crystal; symmetry; system; functional; result
ZrTi4Co; P4/mmm; (101) surface, 11.4 Å film; PBEsol; surface energy 2.12 J/m2
Cu2ZnSnSe2Te2; Fmm2; -; PBEsol; density of states within about 0.4 eV of the Fermi level 0.171 states/eV per atom